{"formula": "Al-site Cr at the [1-10] symmetric tilt Σ3 (111) grain boundary in CsCl-type RhAl", "case": "substituted for the most compressed Al atom, one solute atom per 0.61 nm² of grain boundary", "xc": "r2SCAN", "remark": "not checked against measurements", "segregation energy from a substitutional site in bulk RhAl (negative if bound) [eV]": 0.03}